Simulation summary

Compound	Symmetry	Functional	Result
CaCd4F10	I4/mmm, no. 139	r²SCAN	volume per atom 13.1 Å³ per atom
Ba(OH)2·H2O	Pmc2_1, no. 26	r²SCAN+rVV10	electric field gradient Vzz at Ba 10.5 ×10²¹ V/m²; EFG asymmetry (Ba) 0.52; modulus of the barium nuclear quadrupole coupling e²Qq/h 59.8 MHz; highest-frequency Ba NQR line 31.2 MHz